We ran DFT-r2SCAN on α-Ga2O3 (R-3c) with Ce on 1.56% of the Ga sites (6.5×10²⁰ cm⁻³) (periodic array of neutral dopants, at the undoped r2SCAN lattice, no spin-orbit coupling) (remark: not checked against measurements; dopant states pin the Fermi level, so the carrier count is an estimate) and found that its Fermi energy measured from the bottom of the conduction band is 0.386 eV. When InGaZnO4 (R3m) with Ce on 11.1% of the Zn sites (1.4×10²¹ cm⁻³) (crystal with Ga and Zn in separate layers, periodic array of neutral dopants, at the undoped r2SCAN lattice, no spin-orbit coupling) is calculated with DFT-r2SCAN (remark: not checked against measurements), the E_F − E_CBM of the pure host at equal electron concentration with a homogeneous compensating background charge is 1.344 eV.